{"formula": "clean Mo(110)", "case": "Cl atom (bonded to 3 Mo of the surface; one of 4 alike) of reacted SnCl4 (split into Sn (on Mo) and 4 × Cl (on Mo)), adsorbed at an areal density of 0.89/nm²", "xc": "r2SCAN+rVV10", "remark": "other products may be lower", "shortest bond length Cl-Mo (to the surface) [Å]": 2.48, "longest bond length Cl-Mo (to the surface) [Å]": 2.62, "height above the adsorbate-free surface's top heavy atom [Å]": 1.9}